Ca2Cu3P4 (Ibam) was studied in DFT (r2SCAN), where its formation energy equals -0.73 eV per atom.
Mg30CoVO32 (P4/mmm) was studied in r2SCAN+U shifted to the HSE06 gap, where its refractive index at long wavelengths equals 1.71, its electronic permittivity equals 2.94, its refractive index at 589 nm equals 1.75, its birefringence at long wavelengths equals 0.032, its birefringence at 589 nm equals 0.106 and its onset of direct absorption at 1 per μm equals 2.48 eV.
Within DFT (r2SCAN), C5FTi6 (C2/m) is found to have a unscreened plasma energy of free electrons of 4.00 eV, a least unscreened plasma energy over polarisations of 3.69 eV, a lowest plasmon of 11.35 eV, a sunlight absorbed by an opaque piece of 54 %, a daylight through a 10 nm film of 38 % and a width of hyperbolic range of 0.00 eV.
Within DFT (r2SCAN), AgCaRhY (P4mm) is found to have an absorption of a small sphere in water (400 to 700 nm) of 31 μm²/μm³ and an absorption of a small sphere in water (700 to 1350 nm) of 6.4 μm²/μm³.